Calculated properties

[r2SCAN meta-GGA] W3V in Cmmm, orthorhombic, (010) slab, 4.4-Å-thick slab: surface formation energy = 3.37 J/m^2
[MACE-MPA-0 (machine-learned potential)] SrCu2Sb2 in P4/nmm, (100) surface, 4.5 Å film: surface formation energy = 0.52 J/m^2
[DFT (PBE)] LiNaO8Cl2 in Amm2, orthorhombic, (010) slab, 3.4-Å-thick slab: surface formation energy = 0.13 J/m^2
[PET-OMat-S (machine-learned potential)] Ga3In2As5 in C2, monoclinic, (100) slab, 4.6-Å-thick slab: surface formation energy = 0.75 J/m^2
[r2SCAN meta-GGA] hcp Al in P63/mmc, (10-10) surface, 12.3 Å film: surface formation energy = 0.91 J/m^2 [experiment: Al (Fm-3m): mean surface energy 1.08 J/m² (polycrystal)]
[PET-OMat-S (machine-learned potential)] Cr3Ti3S in Cm, monoclinic, (010) slab, 3.8-Å-thick slab: surface formation energy = 1.90 J/m^2
[DFT (PBEsol)] ZrSiC2 in P63mc, hexagonal, (11-20) slab, 8.2-Å-thick slab (remark: doubtful: the cells may differ in a second way, such as a distortion that only some of them made, so their differences needn't come from the stated change): surface formation energy = 1.22 J/m^2
[DFT (PBE)] Sc4YN5 in C2/m, monoclinic, (100) slab, 14.1-Å-thick slab: surface formation energy = 2.78 J/m^2
[PET-MAD-S 1.6 (machine-learned potential)] D023-ZrGa3 in I4/mmm, (100) surface, 6.0 Å film: surface formation energy = 1.36 J/m^2
[DFT (PBE)] PbBa in Cmcm, orthorhombic, (100) slab, 7.9-Å-thick slab: surface formation energy = 0.61 J/m^2
[DFT (PBE)] Mg2ZnO3 in C2/m, (010) surface, 13.6 Å film: surface formation energy = 1.77 J/m^2
[DFT-LDA] ramsdellite manganese dioxide in Pnma, orthorhombic, (100) slab, 9.0-Å-thick slab (remark: not the ground state): surface formation energy = 1.34 J/m^2